First-principles data

crystal & space group & system & functional & remark & heat of formation [eV/atom] \\
\hline
Li$_2$Ag$_4$SnGe & P4/mmm & superlattice with 1/1 periodicity & DFT (PBEsol) & - & -0.22 \\
Ta$_2$Zr$_2$Si$_3$Ge & Pm & - & DFT-LDA & doubtful: it includes the strain energy of another functional's geometry & -0.44 \\
Al$_2$CO & R3m & - & DFT (PBEsol) & - & -1.08 \\
Li$_2$SrTaNbO$_7$ & P4/mmm & superlattice with 2/2 periodicity & DFT (PBEsol) & - & -2.84 \\
MnFeNi$_2$Ge$_2$ & P-6m2 & superlattice with 2/2 periodicity & optB86b-vdW & - & -0.19 \\
AgCuNiSn & Pm & superlattice with 4/4 periodicity & DFT-LDA & doubtful: it includes the strain energy of another functional's geometry & 0.02 \\
Zr$_2$SnSiO$_8$ & I-4m2 & - & r2SCAN meta-GGA & - & -2.99 \\
Y$_2$Te$_2$Se & - & sheet & PET-OMAD-S+D3(BJ) (machine-learned potential) & - & -1.40 \\